Simulation summary

| crystal | space group | system | functional | remark | result | expt. |
|---|---|---|---|---|---|---|
| VCrB2 | Amm2 | +1.5% biaxial strain in the (001) plane | SCAN+rVV10 | - | DOS within ~0.2 eV of EF 0.525 states/eV per atom; mean carrier speed at the Fermi energy 3.618 10⁵ m/s | - |
| NiSc3 | Cmcm, No. 63 | ε_biax = -3% in the (001) plane | r2SCAN meta-GGA | - | DOS within ~0.2 eV of EF 1.140 states/eV per atom; ΔE vs. the undeformed cell 14.55 meV atom⁻¹; ⟨σ∥⟩ (tension positive) -3.742 GPa | - |
| V5RuGe2 | P-4m2 | -0.8% uniaxial strain along [100] | HSE03 | - | DOS within ~0.2 eV of EF 0.417 states/eV per atom; ΔE vs. the undeformed cell 0.902 meV atom⁻¹; uniaxial tensile stress (negative in compression) -2.814 GPa | - |
| CuTi3 | Pm-3m, No. 221 | ε_biax = -0.5% in the (110) plane | GGA-PBEsol | - | DOS within ~0.2 eV of EF 1.663 states/eV per atom; mean carrier speed at the Fermi energy 1.644 10⁵ m/s; ΔE vs. the undeformed cell 0.136 meV atom⁻¹ | - |
| CrS | P63/mmc | - | GGA-PBEsol | not the ground state | DOS within ~0.2 eV of EF 0.731 states/eV per atom; mean carrier speed at the Fermi energy 3.170 10⁵ m/s; spin polarisation of the electronic states near the Fermi level -0.66 %; maximum spin magnetic moment on a single atom 2.290 Bohr magnetons | CrS (monoclinic, C2/c): ordered moment 3.4 μB (for Cr, neutron diffraction) |
| CrCoF6 | R-3, No. 148 | - | GGA-PBEsol | - | DOS within ~0.2 eV of EF 0.740 states/eV per atom; spin polarisation of the electronic states near the Fermi level -100 %; maximum spin magnetic moment on a single atom 2.867 Bohr magnetons | - |
| NbWPtCu | Pmm2 | at 16 GPa | optB88-vdW | - | DOS within ~0.2 eV of EF 0.665 states/eV per atom; mean carrier speed at the Fermi energy 4.068 10⁵ m/s | - |
| OsCaN3 | Cmcm, No. 63 | - | LAK | - | DOS within ~0.2 eV of EF 0.400 states/eV per atom | - |
| NiLa | Cmcm, No. 63 | - | GGA-PBEsol | - | DOS within ~0.2 eV of EF 0.832 states/eV per atom; mean carrier speed at the Fermi energy 3.978 10⁵ m/s | - |
| Mo5W4Nb | P4/mmm, No. 123 | - | r²SCAN-L | doubtful | DOS within ~0.2 eV of EF 0.607 states/eV per atom | - |
| In2Pd3 | P-3m1, No. 164 | - | HSE06 hybrid DFT | - | DOS within ~0.2 eV of EF 0.354 states/eV per atom | - |
| USbBi | P4/nmm, No. 129 | ε_biax = +3.6% in the (100) plane | HLE17 | - | DOS within ~0.2 eV of EF 1.102 states/eV per atom; spin polarisation of the electronic states near the Fermi level 14.78 %; maximum spin magnetic moment on a single atom 2.996 Bohr magnetons | - |
| α-molybdenum monoboride | - | at a pressure of 4 GPa | SCAN+rVV10 | - | DOS within ~0.2 eV of EF 0.300 states/eV per atom | - |
| GaCdCuIr | I-4m2, No. 119 | - | r2SCAN meta-GGA | - | DOS within ~0.2 eV of EF 0.346 states/eV per atom; mean carrier speed at the Fermi energy 7.088 10⁵ m/s | - |
| dicopper selenide | P-3m1, No. 164 | - | HSE06 hybrid DFT | - | DOS within ~0.2 eV of EF 0.215 states/eV per atom | - |
| WAg7 | I4/mmm | - | r2SCAN meta-GGA | - | DOS within ~0.2 eV of EF 0.517 states/eV per atom | - |